First-principles data

Formula; Space group; Functional; Remark; ΔE_f [eV per atom]
SrCaIn2Sn8; C2/m; DFT-HSE06; -; -0.22
hexagonal MgZrAg; P6₃/mmc, #194; LAK; -; 0.04
Hf3MoCN3; Pm-3m; DFT-HSE06; -; -1.25
Cs2ZnSi; Cmcm; DFT-HSE06; -; 0.00
HfNb4Mo; Amm2; SevenNet-0 (machine-learned potential); -; -0.05
tetragonal Ba₅Sb₂OS; P4/mmm, #123; WC; doubtful: it includes the strain energy of another functional's geometry; -1.61
hexagonal HfZrCS; P6₃mc, #186; DFT-r2SCAN; -; -1.57
ScGeSe3; Cmc21; rev-vdW-DF2; doubtful: it includes the strain energy of another functional's geometry; -0.93